Computed values

According to r²SCAN+rVV10, the reaction [O]* + MoCl5 → Cl* + [O]MoCl4 at a full inhibitor layer of butanoic acid (bound by nPrCOOH → C4H7O* + O* + ½ H2; 4.0 per nm²) on clean (110) facet of W (supercell area of 1.48 nm²) (remark: an unconfirmed saddle) has a Bader atomic charge of the W atom taking part in the reaction, at the transition state of 0.77 e, a Bader atomic charge of the O atom taking part in the reaction, at the transition state of -1.13 e, a Bader atomic charge of the Mo atom taking part in the reaction, at the transition state of 1.80 e and a Bader atomic charge of the Cl atom taking part in the reaction, at the transition state of -0.53 e.